Computed values

Task: estimate the DFT-PBEsol result for the band of the symmetric C-H stretch of CH3 bonded to C (one mode per cell) at the reacting site after the step O-MoCl4* + AlEt3 → O-MoEtCl3* + AlEt2Cl (earlier: MoCl5 binds at O-H and loses Cl as HCl) on SiO₂(101) (α-cristobalite, 4.9 single silanols/nm²) (in-plane cell area of 1.6 nm²) (remark: such values missed their lab check in r2SCAN+rVV10; another conformer than in r2SCAN+rVV10; the product may have lower forms).
Answer: harmonic normal-mode frequency 2942 cm⁻¹